Calculated properties

Q: What does optB86b-vdW give for a parallel bilayer of H-MoTe2 midway between AbA BcB and AbA CaC stacking (under a vertical pressure of 0.5 GPa, sites lettered from the bottom, anions in capitals) (remark: not checked against measurements; sensitive to the choice of valence shells)?
A: The GSFE (enthalpy) w.r.t. AbA BcB stacking is 27.08 meV per unit cell and the vertical separation between the closest atomic planes of neighboring layers is 3.515 Å.

Q: What does LDA give for untwisted bilayer MoSe$_{2}$ with stacking sequence AbA-AbA (under a vertical pressure of 2 GPa, sites lettered from the bottom, anions in capitals) (remark: not checked against measurements)?
A: The GSFE (enthalpy) w.r.t. AbA BcB stacking is 154.45 meV per unit cell and the vertical separation between the closest atomic planes of neighboring layers is 3.520 Å.

Q: What does HSE06-D3(BJ) on r2SCAN+rVV10 geometries give for a parallel-aligned WSe$_{2}$ bilayer with the top layer shifted halfway from AbA BcB to AbA CaC stacking (under a vertical pressure of 8 GPa, sites lettered from the bottom, anions in capitals) (remark: not checked against measurements; sensitive to the layer spacing, which this method didn't relax)?
A: The GSFE (enthalpy) w.r.t. AbA BcB stacking is 82.57 meV per unit cell.

Q: What does LDA give for a parallel bilayer of MoS2 midway between AbA BcB and AbA CaC stacking (under a vertical pressure of 8 GPa, sites lettered from the bottom, anions in capitals) (remark: not checked against measurements)?
A: The GSFE (enthalpy) w.r.t. AbA BcB stacking is 69.30 meV per unit cell and the vertical separation between the closest atomic planes of neighboring layers is 2.549 Å.

Q: What does r2SCAN+rVV10 give for a parallel bilayer of WS2 with its upper layer shifted 1/6 of the cell's long diagonal from AbA AbA stacking (under a vertical pressure of 1 GPa, sites lettered from the bottom, anions in capitals, AbA BcB is at 1/3) (remark: not checked against measurements)?
A: The GSFE (enthalpy) w.r.t. AbA BcB stacking is 59.25 meV per unit cell, the vertical separation between the closest atomic planes of neighboring layers is 3.341 Å and the out-of-plane potential difference (top minus bottom, in vacuum) is -12.1 mV.